According to r2SCAN on r2SCAN+rVV10 geometries, a C atom (bonded to O and 2 C) of intact adsorbed acetone on dried amorphous SiO2 substrate with exposed, strained silicon sites and 1.4 × 10¹⁴ free OH groups per cm² (coverage 0.69 × 10¹⁴ cm⁻²) (remark: one small patch, and a learned potential made the glass; the surface is metastable, as it has a lower form; at best metastable, as a reacted form is lower) has a Bader charge of C (ground state) of 0.82 e.

At the r2SCAN on r2SCAN+rVV10 geometries level, a C atom (bonded to 2 H, C and Zn, and to Hf of the surface) of intact adsorbed ZnEt2 on HfO2(-111) (monoclinic, clean surface) (coverage 0.76 × 10¹⁴ cm⁻²) shows a Bader charge of C (ground state) of -0.42 e, a Bader charge of C (with the core hole, counting its charge) of -1.19 e and an adsorbate's gain of Bader electrons with the core hole (which overstates the charge transfer) of 0.19.

At the r2SCAN on r2SCAN+rVV10 geometries level, a C atom (bonded to 3 H and C; 5.5 Å above the adsorbate-free surface's top heavy atom; one of 3 alike) of intact adsorbed Si(OEt)4 on (2×2)-O_hcp/Ru(0001) at θ_O = 0.25 (coverage 0.99 × 10¹⁴ cm⁻²) shows a Bader charge of C (ground state) of 0.01 e and a range of the initial-state C 1s shifts over the like atoms (highest less lowest) of 0.16 eV.

At the r2SCAN on r2SCAN+rVV10 geometries level, a C atom (in C2H6N; bonded to 3 H and N; one of 2 alike) of the adsorbed product of the step SiMe3(NMe2) → SiMe3* + NMe2* on clean (10-10) surface of wurtzite ZnO (coverage 0.75 × 10¹⁴ cm⁻²) (remark: the product may have lower forms) shows a Bader charge of C (ground state) of 0.43 e, a Bader charge of C (with the core hole, counting its charge) of -0.79 e, an adsorbate's gain of Bader electrons with the core hole (which overstates the charge transfer) of 0.22 and a range of the initial-state C 1s shifts over the like atoms (highest less lowest) of 0.19 eV.

At the r2SCAN on r2SCAN+rVV10 geometries level, a C atom (bonded to 3 H and Si; one of 3 alike) of intact adsorbed SiMe3(OMe) on Ir(111) (clean surface) (coverage 0.98 × 10¹⁴ cm⁻²) shows a Bader charge of C (ground state) of -0.78 e, a Bader charge of C (with the core hole, counting its charge) of -1.44 e, an adsorbate's gain of Bader electrons with the core hole (which overstates the charge transfer) of 0.29 and a range of the initial-state C 1s shifts over the like atoms (highest less lowest) of 0.25 eV.

At the r2SCAN on r2SCAN+rVV10 geometries level, a C atom (bonded to H and 2 C, and to Mo of the surface; C-C 1.43 to 1.46 Å, C-surface Mo 2.21 Å; one of 2 alike) of intact adsorbed benzaldehyde on Mo(110) (clean surface) (coverage 0.89 × 10¹⁴ cm⁻²) shows a Bader charge of C (ground state) of -0.20 e, a Bader charge of C (with the core hole, counting its charge) of -1.28 e and an adsorbate's gain of Bader electrons with the core hole (which overstates the charge transfer) of 0.87.

At the r2SCAN on r2SCAN+rVV10 geometries level, a C atom (bonded to 3 H and C; one of 3 alike) of intact adsorbed tBuNH2 on clean Si(100)-p(2×2) surface with asymmetric dimers (coverage 0.85 × 10¹⁴ cm⁻²) shows a Bader charge of C (ground state) of 0.03 e, a Bader charge of C (with the core hole, counting its charge) of -1.15 e, an adsorbate's gain of Bader electrons with the core hole (which overstates the charge transfer) of 0.16 and a range of the initial-state C 1s shifts over the like atoms (highest less lowest) of 0.35 eV.

According to r2SCAN on r2SCAN+rVV10 geometries, a C atom (bonded to 3 H and C; one of 8 alike) of intact adsorbed Hf(OiPr)4 on (0001)-oriented α-Al2O3 with its surface hydroxylated to 15.3 bridging OH per nm² (coverage 0.73 × 10¹⁴ cm⁻²) has a Bader charge of C (ground state) of 0.01 e, a Bader charge of C (with the core hole, counting its charge) of -1.10 e, an adsorbate's gain of Bader electrons with the core hole (which overstates the charge transfer) of 0.08 and a range of the initial-state C 1s shifts over the like atoms (highest less lowest) of 0.29 eV.

According to DFT (r2SCAN), Nb replacing Si (Nb(Si)) in 4H-SiC (space group P63mc) (4H polytype, charge +1, on the Si site with 4 C at 1.88 to 1.89 Å, atom: C with 3 Si at 1.88 to 1.89 Å and 1 Nb at 2.02 Å, 2.0 Å from the defect) has a Bader charge of C (ground state) of -2.41 e and a change in the Bader charge of C (from the perfect crystal) of 0.32 e.

At the r2SCAN on r2SCAN+rVV10 geometries level, a C atom (bonded to 2 O and C, and to N of the surface) of intact adsorbed acetic acid on clean β-Si3N4(0001) surface (coverage 0.67 × 10¹⁴ cm⁻²) (remark: the surface is metastable, as it has a lower form; at best metastable, as a reacted form is lower) shows a Bader charge of C (ground state) of 1.46 e, a Bader charge of C (with the core hole, counting its charge) of 0.33 e and an adsorbate's gain of Bader electrons with the core hole (which overstates the charge transfer) of 0.64.

According to r2SCAN on r2SCAN+rVV10 geometries, a C atom (bonded to 2 H, C and Ga; one of 2 alike) of intact adsorbed GaEt3 on bare C54-TiSi2(001) (coverage 0.64 per nm²) (remark: the thin slab distorts; the surface is metastable, as it has a lower form; at best metastable, as a reacted form is lower) has a Bader charge of C (ground state) of -0.33 e, a Bader charge of C (with the core hole, counting its charge) of -1.15 e, an adsorbate's gain of Bader electrons with the core hole (which overstates the charge transfer) of 0.48 and a range of the initial-state C 1s shifts over the like atoms (highest less lowest) of 0.12 eV.